Computed values

Crystal & Case & Method & Remark & ΔE$_{elec}$ of the first intermediate (adduct) vs. separated reactants [kJ/mol] & TS2 electronic energy (H transfer, vs. free reactants) [kJ/mol] & INT2 (adduct) electronic energy relative to infinitely separated reactants [kJ/mol] & Electronic energy of the silicon–nitrogen bond cleavage transition state (TS3) referenced to the infinitely separated reactants [kJ/mol] \\
\hline
the aqueous cleavage of the Si-N bond of SiCl(OH)2-NHSiH3 (a cluster model of nitride with leftover Cl) by F⁻ & 3 further explicit waters, etchant at 1 mol/L, associative path & ωB97M-V/SMD//B3LYP-D4 & this method missed its lab check & -96.8 & -18.4 & -29.8 & -13.6 \\